Zr2Cs3I9 (P63/mmc) | r²SCAN with spin–orbit coupling | Eg (r2SCAN+SOC) 0.55 eV
LiKO (Cmce) | r²SCAN with spin–orbit coupling | Eg (r2SCAN+SOC) 3.24 eV